Calculated properties

Within RPBE on rescaled r2SCAN geometries, a free-standing 4.04 nm thick (110) film of W in Im-3m (18 atomic layers) is found to have a g(E_F), electronic density of states per atom at the Fermi level of 0.504 states/(eV atom).
A free-standing (111) slab, 0.94 nm thick, of scandium trialuminide in Pm-3m (4 ML thick) was studied in r²SCAN, where its g(E_F), electronic density of states per atom at the Fermi level equals 0.558 states/(eV atom).